GGA-PBE predicts that a two-dimensional crystal of VReSe2S2 (uniaxial strain ε_yy = -1%, y in-plane and ⊥ shortest lattice vector) has an E(ε) − E(0) of 1.089 meV/atom and an in-plane uniaxial stress (+ tensile, − compressive) of -1.117 N/m.
PET-OMat-S (machine-learned potential) predicts that TiNb2MoN4 (P2/m) has a formation enthalpy of -0.96 eV per atom.
revPBE gives PbGe (F-43m) (+2.25% biaxial strain in the (110) plane, other dimensions held) a calculated bandgap energy of 0.00 eV.
GGA-PBEsol predicts that Al2AsSb (Cm) (+0.8% isotropic strain within the (100) plane) has a largest Sb–ligand distance in the first coordination shell of 2.682 Å and a strain perpendicular to the (100) plane of -0.435 %.